β-SiC, substitutional In impurity at the Si site (In<sub>Si</sub>), 1×10²⁰ cm⁻³ of defects in the -1 charge state, neglecting phonon-carrier scattering by PBEsol (partly with r²SCAN force constants) + T-matrix and Boltzmann transport (remark: the same calculation in r2SCAN missed its lab check on dopants that give free carriers; the defect's scattering is probably a little low; may not be converged in the phonon mesh; from a small supercell, whose images affect the defect strongly) → lattice thermal conductivity κ<sub>L</sub> at 300 K including only the force-constant perturbation of the defect 341 W m-1 K-1